## HfO2/SiO2 on Si0.75Ge0.25(001) pseudomorphically strained to Si, added P atom (bonded to 1 Si at 2.33 Å and 2 Ge at 2.35 Å; 0.5 Å into the Si0.75Ge0.25 from the Si0.75Ge0.25/SiO2 interface at the channel's lower face) at a Si dangling bond (backed by two Ge and one Si) with P in place of the Si (charge 0; 0.5 Å into the Si0.75Ge0.25 from the Si0.75Ge0.25/SiO2 interface at the channel's lower face) in a stack
PBEsol ΔSCF on HSE06 geometries results
remark: atoms' shifts narrowly missed their lab check; one small model of the interface; the alloy is an ordered stand-in
phosphorus 2p3/2 core-electron binding energy (ref. Si0.75Ge0.25 VBM, single-line experimental calibration): 128.86 eV

## Cl/Si(100)-(2×1) (1 ML, one Cl per dimer atom), P atom (in C4H11O3P; bonded to 3 O and C) of reacted BuPO3H2 (bonded to the surface, from which Cl came loose), coverage = 0.42/nm2
HSE06 ΔSCF on r²SCAN+rVV10 geometries results
remark: its lab check passed, but had no case like this; other products may be lower
P 2p3/2 binding energy (referenced to the vacuum level of the adsorbate-free surface, calibrated to one measured line): 140.30 eV

## pristine InP (110) facet, surface P atom (bonded to 2 F and N of the adsorbate; 0.8 Å above the adsorbate-free surface's top heavy atom) beside reacted NF3 (split into N (on In and P), 2 × F (on P) and F (on In)), coverage = 0.68/nm2
HSE06 ΔSCF on r²SCAN+rVV10 geometries results
remark: its lab check passed, but had no case like this; other products may be lower
P 2p3/2 binding energy (referenced to the vacuum level of the adsorbate-free surface, calibrated to one measured line): 137.84 eV
P 2p3/2 binding energy shift relative to the substrate peak: 4.50 eV